DFT results

With GGA-PBEsol, we obtain for a Hg_In center (site 3 of 4) in In₄Ga₂AlP₇ (space group No. 160) (1 of 12 replaced) (remark: doubtful: it relaxed to a cell whose proportions differ from the given one's by over 8%) a computed largest spacing between adjacent energy levels near the Fermi level of 0.362 eV and a computed E_gap (HOMO-LUMO) of 0.000 eV.